Calculated properties

According to WC, a (110)-cut slab of TiRu₂Ge (~8 Å thick, outermost Ge replaced by Si) has an average DOS within approximately ±0.2 eV of the Fermi level of 0.524 states/eV per atom. At the vdW-DF3-opt1 level, the (110) surface of InAlSe2 (P-1) (14.1 Å film) (remark: doubtful: it includes the strain energy of another functional's geometry) shows a surface energy γ of 0.46 J m-2. At the r2SCAN meta-GGA level, a neutral Hf antisite on the Al site (Hf_Al) in Ti₂Al₂Hf₂C₅ (R-3m, rhombohedral) (33-site supercell) shows an average DOS within approximately ±0.4 eV of the Fermi level of 0.296 states/eV per atom. At the DFT (PBEsol) level, O at the F position (O_F) (site 1 of 2) in a sheet of PdTaF₆ (1/24 substitution) shows a work function φ of 6.19 eV.